## Ba2Ag2Sn [C2/c, #15]
r2SCAN results
volume: 30.9 A^3/atom

## HCoO2 [R-3m], (11-20) surface, 11.4 Å film
BEEF-vdW results
total magnetic moment per atom: 0.23 μB/atom